{"compound": "indium gallium aluminum nitride In6GaAlN8", "space_group": "P3m1", "method": "DFT-PBEsol", "calculated smallest direct gap [eV]": 0.319}
{"compound": "SnSiO4", "space_group": "Cmmm", "system": "-3% biaxial strain in the (100) plane", "method": "GW (G0W0 from LDA)", "calculated smallest direct gap [eV]": 4.877}
{"compound": "sodium copper cadmium telluride NaCuCdTe2", "space_group": "P-4m2", "method": "SCAN", "calculated smallest direct gap [eV]": 0.556}
{"compound": "SiC4", "space_group": "R3m", "system": "+2% biaxial strain in the (0001) plane, other dimensions held", "method": "DFT-PBE", "calculated smallest direct gap [eV]": 2.859}